DFT results

ωB97M-V//ωB97X-D3(BJ) predicts that the homogeneous gas reaction VOCl₃ + SiCl₂ → VO(SiCl₃)Cl₂ (bond insertion) has an Eckart tunneling coefficient of the highest-lying transition state at 100 °C of 0.99, an Eckart tunneling coefficient of the highest-lying transition state at 200 °C of 0.99, an Eckart tunneling coefficient of the highest-lying transition state at 300 °C of 0.99 and an Eckart tunneling coefficient of the highest-lying transition state at 400 °C of 0.99.
ωB97M-V//ωB97X-D3(BJ) predicts that the ligand-exchange pathway from TaH(CH₃)₃Cl + SiH₄ to TaH₂(CH₃)₃ + SiH₃Cl in the gas phase has an Eckart tunneling coefficient of the highest-lying transition state at 100 °C of 1, an Eckart tunneling coefficient of the highest-lying transition state at 200 °C of 1, an Eckart tunneling coefficient of the highest-lying transition state at 300 °C of 1 and an Eckart tunneling coefficient of the highest-lying transition state at 400 °C of 1.
ωB97M-V//ωB97X-D3(BJ) gives the homogeneous gas-phase protolytic reaction between VCl₄ and N₂H₄ producing V(NH₂NH)Cl₃ and HCl an Eckart tunneling coefficient of the highest-lying transition state at 100 °C of 1, an Eckart tunneling coefficient of the highest-lying transition state at 200 °C of 1, an Eckart tunneling coefficient of the highest-lying transition state at 300 °C of 1 and an Eckart tunneling coefficient of the highest-lying transition state at 400 °C of 1.
ωB97M-V//ωB97X-D3(BJ) predicts that the gas-phase protolysis WO(CH3O)2Cl2 + CH3OH → WO(CH3O)3Cl + HCl has an Eckart tunneling coefficient of the highest-lying transition state at 100 °C of 1, an Eckart tunneling coefficient of the highest-lying transition state at 200 °C of 1, an Eckart tunneling coefficient of the highest-lying transition state at 300 °C of 1 and an Eckart tunneling coefficient of the highest-lying transition state at 400 °C of 1.
ωB97M-V//ωB97X-D3(BJ) predicts that the ligand-exchange pathway from YCl₃ + SiH₂Cl₂ to YHCl₂ + SiHCl₃ in the gas phase has an Eckart tunneling coefficient of the highest-lying transition state at 100 °C of 1, an Eckart tunneling coefficient of the highest-lying transition state at 200 °C of 1, an Eckart tunneling coefficient of the highest-lying transition state at 300 °C of 1 and an Eckart tunneling coefficient of the highest-lying transition state at 400 °C of 1.
ωB97M-V//ωB97X-D3(BJ) predicts that the formation of TaCl₄ and GeH₃Cl from TaCl₅ and GeH₃ via gas-phase abstraction has an Eckart tunneling coefficient of the highest-lying transition state at 100 °C of 1, an Eckart tunneling coefficient of the highest-lying transition state at 200 °C of 1, an Eckart tunneling coefficient of the highest-lying transition state at 300 °C of 1 and an Eckart tunneling coefficient of the highest-lying transition state at 400 °C of 1.
ωB97M-V//ωB97X-D3(BJ) gives the gas-phase silylation Sb(N(CH3)2)3 + SiH4 → Sb(N(CH3)2)2(SiH3) + HN(CH3)2 an Eckart tunneling coefficient of the highest-lying transition state at 100 °C of 2, an Eckart tunneling coefficient of the highest-lying transition state at 200 °C of 1.5, an Eckart tunneling coefficient of the highest-lying transition state at 300 °C of 1.3 and an Eckart tunneling coefficient of the highest-lying transition state at 400 °C of 1.2.
ωB97M-V//ωB97X-D3(BJ) predicts that the gas-phase reaction of Ti(CH₃CH(CH₃)O)4 with Si₂H₆ to form Ti(CH₃CH(CH₃)O)3(SiH₃) and SiH₃OCH(CH₃)₂ has an Eckart tunneling coefficient of the highest-lying transition state at 100 °C of 1, an Eckart tunneling coefficient of the highest-lying transition state at 200 °C of 1, an Eckart tunneling coefficient of the highest-lying transition state at 300 °C of 1 and an Eckart tunneling coefficient of the highest-lying transition state at 400 °C of 1.
ωB97M-V//ωB97X-D3(BJ) predicts that the gas-phase protolysis MoH2(EtCp)2 + CH3OH → MoH(CH3O)(EtCp)2 + H2 has an Eckart tunneling coefficient of the highest-lying transition state at 100 °C of 2.2, an Eckart tunneling coefficient of the highest-lying transition state at 200 °C of 1.6, an Eckart tunneling coefficient of the highest-lying transition state at 300 °C of 1.4 and an Eckart tunneling coefficient of the highest-lying transition state at 400 °C of 1.2.
ωB97M-V//ωB97X-D3(BJ) predicts that the gas-phase ligand exchange SiH2(CH3)(N(CH3)2) + BH3 → SiH3N(CH3)2 + BH2CH3 has an Eckart tunneling coefficient of the highest-lying transition state at 100 °C of 1, an Eckart tunneling coefficient of the highest-lying transition state at 200 °C of 1, an Eckart tunneling coefficient of the highest-lying transition state at 300 °C of 1 and an Eckart tunneling coefficient of the highest-lying transition state at 400 °C of 1.
ωB97M-V//ωB97X-D3(BJ) predicts that the gas-phase ligand exchange Ni(dmap)2 + SiH(CH3)3 → NiH(dmap) + Si(CH3)3(OCH(CH2N(CH3)2)(CH3)) (dmap: 1-dimethylamino-2-propoxide) has an Eckart tunneling coefficient at the highest-lying TS of the triplet channel at 100 °C of 1, an Eckart tunneling coefficient at the highest-lying TS of the triplet channel at 200 °C of 1, an Eckart tunneling coefficient at the highest-lying TS of the triplet channel at 300 °C of 1 and an Eckart tunneling coefficient at the highest-lying TS of the triplet channel at 400 °C of 1.
ωB97M-V//ωB97X-D3(BJ) predicts that the ligand-exchange pathway from WH₃Cl₃ + SiH₄ to WH₄Cl₂ + SiH₃Cl in the gas phase has an Eckart tunneling coefficient of the highest-lying transition state at 100 °C of 1, an Eckart tunneling coefficient of the highest-lying transition state at 200 °C of 1, an Eckart tunneling coefficient of the highest-lying transition state at 300 °C of 1 and an Eckart tunneling coefficient of the highest-lying transition state at 400 °C of 1.